First-principles data

| Formula | Case | Functional | Remark | Position of the band's lowest-lying mode in the harmonic approximation [cm^-1] | Upper end of the band's harmonic frequency range [cm^-1] |
|---|---|---|---|---|---|
| Q³ α-cristobalite SiO$_2$(101) surface (4.9 SiOH nm⁻²) | band of the O-H stretch of weakly hydrogen-bonded OH bonded to Si (the higher in wavenumber of 2 such; 2 modes per cell) at the reacting site before the step O-SiMe3* + Si2Cl6 → O-Si(SiCl3)Cl2* + SiMe3Cl (earlier: SiMe3(NMe2) binds at O-H and loses NMe2 as HNMe2; SiCl3 = trichlorosilyl), 1.6 nm² per periodic cell | r²SCAN+rVV10 | such values missed their lab check in r2SCAN+rVV10 | 3743 | 3760 |
| adsorbate-free Ru(0001) | band of the symmetric N-C stretch of CH3 bonded to N (5 modes per cell) at the reacting site after the step Ta(NMe2)5 → Ta(NMe2)4* + NMe2*, 1.0 nm² per periodic cell | r²SCAN+rVV10 | such values missed their lab check in r2SCAN+rVV10; the product may have lower forms | 927 | 970 |